First-principles data

When a neutral Sb vacancy (site 4 of 4) in B4AlNSb4 [Cm] (30-atom cell) is calculated with r2SCAN meta-GGA, the mean outward NN displacement Δr around the defect is 0.072 Å and the displacement d_max of the most displaced host atom is 0.634 Å.
We ran DFT (PBE) on a neutral platinum vacancy (V_Pt) in Li2PtOsO6 [R-3] (40-atom cell) and found that its mean outward NN displacement Δr around the defect is 0.114 Å and its displacement d_max of the most displaced host atom is 1.343 Å.
When a neutral nitrogen vacancy (V_N) (next to 1 Ga and 3 In) in In2GaAlN4 [P21] (32-atom cell) is calculated with DFT (PBEsol), the mean outward NN displacement Δr around the defect is -0.100 Å and the displacement d_max of the most displaced host atom is 0.195 Å.
When a neutral molybdenum vacancy (V_Mo) in HfMoN2 [P-6m2] (36-atom cell) is calculated with DFT (PBE), the mean outward NN displacement Δr around the defect is 0.126 Å and the displacement d_max of the most displaced host atom is 0.152 Å.